Simulation summary

We ran r2SCAN on a freestanding 0.64-nm-thick (100)-oriented thin film of N1 Ti1 [Fm-3m] (3-atomic-layer slab, ordered Cl adsorption on the top side at a coverage of 5.6 × 10¹⁴ atoms/cm²) and found that its Cl height above the topmost atom of the film is 2.25 Å and its d_min(Cl_ads–Ti) is 2.25 Å.

We ran r2SCAN on a freestanding 0.72-nm-thick (100)-oriented thin film of Cu [Fm-3m] (4-atomic-layer slab, ordered Cl adsorption on the top side at a coverage of 7.8 × 10¹⁴ atoms/cm²) and found that its Cl height above the topmost atom of the film is 1.66 Å and its d_min(Cl_ads–Cu) is 2.44 Å.